## amorphous gallium zinc oxide with an atomic Ga:Zn ratio of 5:1, O atom (bonded to 2 Ga and 1 Zn at 1.82 to 2.06 Å), quenched, defect-free, sample ID 3
r2SCAN with semicore states results
remark: such values missed their lab check; a learned potential made the glass
quadrupole coupling C_Q of ¹⁷O: 5.53 MHz

## amorphous SiO2 surface with 1.4 free OH/nm², etch step (*O)SiF3 + HF(g) + H2O(g) → *OH + H2O(g) + SiF4(g) (HF breaking the last Si-O back bond, with H2O as the proton's relay; once the site has reacted with 2 HF), four-coordinate Si site, Si-F = 1.56/1.57/1.58 Å and Si-O = 1.59 Å in the initial state, 1.59 Å bond dissociates, 1.45 nm² periodic cell
RPBE//r2SCAN+rVV10 results
remark: not checked against measurements; one patch of a glass that a learned potential made; one site of one small amorphous model; the surface is metastable, as it has a lower form
co-adsorption energy of both molecules before reaction (negative if bound): -0.40 eV
reaction energy (from the separated reactants to the separated products): -0.45 eV
reaction energy (from the separated reactants to the adsorbed products, before desorption): -0.40 eV
desorption energy of both gaseous products: -0.05 eV

## 4H-SiC (P63mc) with O on 1.56% of the Si sites (7.6×10²⁰ cm⁻³), periodic array of neutral dopants, site beside 4 C (hexagonal), at the undoped r2SCAN lattice, site symmetry m, no spin-orbit coupling
r²SCAN results
remark: not checked against measurements; another form is close in energy, and other methods may prefer it
computed mean energy of the lowest minority-spin impurity band in the gap (above the valence band edge): 1.59 eV
computed bottom of the lowest minority-spin impurity band in the gap (above the valence band edge): 1.40 eV
computed top of the lowest minority-spin impurity band in the gap (above the valence band edge): 1.73 eV
filling of the lowest minority-spin impurity band in the gap: 0.0 %
share on O of the lowest minority-spin impurity band in the gap: 9 %
share on O's neighbors of the lowest minority-spin impurity band in the gap: 45 %

## β-Si3N4 (10-10), starting from the bare surface, with 3 O in place of 2 N at 0.8 per nm², recoil ejection of SiO from the surface, whole SiO group kicked away from the surface along its normal, ligands shared with neighbours included, 3 Si-N and 1 O-Si surface bonds, Si 1.21 Å below the topmost atom, 1.32 nm² slab cell at 0 K
r²SCAN results
mean length of its Si-N bonds to the surface (before the kick): 1.73 Å
length of its O-Si bond to the surface (before the kick): 1.72 Å
Si-O bond length within the group (before the kick): 1.72 Å
total Bader charge of the group (before the kick): 1.49 e
Bader charge of the kicked Si (before the kick): 3.06 e
mean Bader charge of the N bonded to it (before the kick): -2.28 e

## NiGe in Pnma, MnP-type structure, axes b < a < c, in shear on (010) along [001], other stresses relaxed
GGA-PBEsol results
true shear stress (at 1.4% shear strain): 1.19 GPa
true shear stress (at 3.5% shear strain): 2.85 GPa
true shear stress (at 7% shear strain): 4.99 GPa
true shear stress (at 8.8% shear strain): 5.54 GPa
true shear stress (at 10.5% shear strain): 5.72 GPa
true shear stress (at 12.2% shear strain): 5.50 GPa

## (110) surface of germanium with every outermost atom terminated by a single fluorine atom, etch step (*Ge)GeF3 + H2O(g) → *GeH + GeF3(OH)(g) (H2O breaking the last Ge-Ge back bond; once the site has reacted with 2 F2), computational cell spanning 1.36 nm² in the surface plane
RPBE//r2SCAN+rVV10 results
remark: r2SCAN+rVV10 missed its lab check on barriers; a higher saddle may lie on the way; the saddle covers only a later part of the step
activation barrier (from the adsorbed state): 0.47 eV
transition-state energy (relative to the separated reactants): 0.52 eV
overall barrier (largest rise from any state to a later one, desorption included): 0.52 eV

## amorphous In-Zn oxide (In:Zn = 1:2), In atom (bonded to 6 O; 2.79 Å from the defect) at interstitial H (charge -1; as a hydroxyl; nearest metals Zn at 2.5 Å, In at 2.8 Å, Zn at 2.9 Å, Zn at 3.1 Å and In at 3.1 Å)
r²SCAN results
remark: not checked against measurements; a learned potential made the glass; it may ionize in a larger cell; metals trap two of the electrons, and in HSE06 such forms are almost never as stable as charge +1; without the cell's charged background, about 0.2 eV higher per unit of positive charge; with the core hole its sign may differ
initial-state In 1s binding-energy shift (relative to its element's mean in the defect-free film): -0.04 eV
initial-state In 1s binding-energy shift (relative to the same atom without the defect): 0.15 eV

## O interstitial near the Si2N2O–Si(001) interface, 0.6 Å into Si from interface 2, 2 Si bonds at q = 0, 2 Si bonds at q = -2
HISS results
remark: one site in one model; one charge is only metastable; its rebonding leaves an atom further out short of a bond; the defect moves or rebonds away from this site; the same calculation in HSE06 missed its lab check
transition level above valence band of Si (0/-2): 2.37 eV

## polar o-HfO2 co-doped on the cation sublattice with Y (6.25%) and W (3.12%), fully relaxed, single Hf29Y2WO64 SQS
DFT-LDA results
mean static permittivity (at fixed strain): 21.8
static permittivity along the long axis a (at fixed strain): 19.5
static permittivity along b (at fixed strain): 24.3
static permittivity along the polar axis c (at fixed strain): 21.6

## wurtzite AlN in P63mc, Si on Al's site next to Ti on Al's site, charge -1, spin 3/2, about C1 symmetry, nucleus: Al with 4 N at 1.89 to 1.96 Å, 2.87 Å from the atom with the most spin
DD-PBE0 on HSE06 geometries results
remark: the isotropic part lacks core polarization
isotropic ²⁷Al hyperfine coupling a: 14.9 MHz
axial ²⁷Al hyperfine coupling b (A∥ = a + 2b): 4.10 MHz

## monoclinic zirconium dioxide, yttrium–aluminum defect pair (Y_Zr–Al_Zr), charge -1, spin 1/2, about C1 symmetry, nucleus: Al with 6 O at 1.86 to 2.12 Å, part of the defect, 1.89 Å from the atom with the most spin
PBEsol on HSE06 geometries results
remark: this charge is never the stable one; the isotropic part lacks core polarization
isotropic ²⁷Al hyperfine coupling a: -12.3 MHz
axial ²⁷Al hyperfine coupling b (A∥ = a + 2b): 0.77 MHz

## 3C-SiC in F-43m, vacancy of C, net spin 1 μB at charge +1 and 0 μB at charge 0
DD-r2SCAN results
remark: a lower electronic state was found; such values missed their lab check
emission width at 0 K (hole capture at charge 0): 0.44 eV

## cubic indium(III) oxide, tellurium substitutional on oxygen (Te_O), charge +1, spin 1/2, about C1 symmetry, nucleus: O with 3 In at 2.18 to 2.22 Å and 1 Te at 2.25 Å, 2.25 Å from the atom with the most spin
r2SCAN on HSE06 geometries results
remark: this charge is never the stable one; in a test radical the isotropic part was over 25% off the all-electron value
isotropic ¹⁷O hyperfine coupling a: -156 MHz
axial ¹⁷O hyperfine coupling b (A∥ = a + 2b): -39.3 MHz

## hexagonal lanthana in P-3m1, No. 164, chromium substitutional on lanthanum (Cr_La), total spin moment of 3 μB in the 0 charge state and 4 μB in the -1 charge state
DD-r2SCAN results
remark: one vibration describes it poorly; such values missed their lab check
Huang Rhys factor (charge 0, from the geometry of charge -1): 46
effective phonon energy (charge 0, along the 0/-1 configuration coordinate): 37 meV
Huang Rhys factor (charge -1, from the geometry of charge 0): 73
effective phonon energy (charge -1, along the 0/-1 configuration coordinate): 24 meV
emission width at 0 K (electron capture at charge 0): 0.41 eV

## amorphous gallium zinc oxide with an atomic Ga:Zn ratio of 1:2, O atom (bonded to 4 Zn; 2.99 Å from the defect) at an O vacancy holding two H (charge 0; as two H on metals; the missing O was bonded to 1 Ga and 3 Zn; nearest metals Ga at 1.8 Å, Zn at 2.1 Å, Zn at 2.2 Å, Zn at 3.1 Å and Zn at 3.2 Å)
r²SCAN results
remark: such values missed their lab check; a learned potential made the glass; includes a lasting rearrangement of the glass
quadrupole coupling C_Q of ¹⁷O: 1.31 MHz
field-gradient asymmetry η: 0.51

## hafnia in Pca2_1, No. 29, oxygen–zirconium defect pair (O_i–Zr_Hf), charge +1, spin 1/2, about C1 symmetry, nucleus: Zr with 8 O at 2.05 to 2.30 Å, part of the defect, 2.2 Å from the atom with the most spin
r2SCAN on HSE06 geometries results
remark: this charge is never the stable one; the electron may be partly the host's own
quadrupole coupling eQVzz/h of ⁹¹Zr: 35.5 MHz
net spin on the atom (in its Voronoi cell): -0.008 electrons